Within one-shot HSE06 on r2SCAN+rVV10 orbitals and geometries, a free-standing (101) slab of tetragonal (P42/nmc) HfO2 with 3 cation layers (bare slab, Miller indices for a 3.6 × 3.6 × 5.2 Å cell) (remark: not checked against measurements) is found to have a surface energy (mean of both faces) of 1.2 J/m², an energy relative to the bulk monoclinic (P21/c) phase of 710.1 meV per cation and an energy of the crystal that it was cut from relative to the bulk monoclinic (P21/c) phase of 155.5 meV per cation.

a freestanding (-101)-oriented monoclinic Hf0.5Zr0.5O2 (P21/c) thin film with a thickness of 8 cation layers (layered Hf/Zr ordering, 1 adsorbed H2O per face, 35 Å² surface cell) was studied in one-shot HSE06 on r2SCAN+rVV10 orbitals and geometries (remark: the same calculation in r2SCAN+rVV10 missed its lab check), where its surface energy (mean of both faces, relative to the crystal and free H2O at 0 K) equals 0.6 J/m² and its energy change from the bare film (per H2O taken up, negative if favorable) equals -1.756 eV.

a cubic ZrO2 (111) slab model (space group P-43m, 5 cation layers, no substrate) (at -3% biaxial strain, bare, held to its symmetry) was studied in r2SCAN on r2SCAN+rVV10 geometries (remark: not checked against measurements; keeps its phase only while its symmetry is held), where its surface energy (mean of both faces, relative to the equally strained crystal) equals 0.9 J/m², its energy relative to the bulk monoclinic (P21/c) phase without strain equals 408.4 meV per cation and its vacuum level at the polarization's positive face minus that at its negative face equals -0.50 eV.